{"compound": "C₂H₂/Cu(111), clean surface", "system": "coverage 1.14 per nm², intact", "method": "RPBE", "shortest interfacial C-Cu bond, adsorbate C to substrate Cu [angstrom]": 2.05}
{"compound": "benzaldehyde adsorbed on bare Cu2O(111)", "system": "coverage 0.81 per nm², intact", "method": "r2SCAN+rVV10", "shortest interfacial C-Cu bond, adsorbate C to substrate Cu [angstrom]": 2.14, "shortest interfacial O-Cu bond, adsorbate O to substrate Cu [angstrom]": 1.89, "largest adsorption-induced change in C-O bond length [angstrom]": 0.049, "largest change in C–C bond distance upon adsorption [angstrom]": -0.030, "largest adsorption-induced change in C-H bond length [angstrom]": -0.014}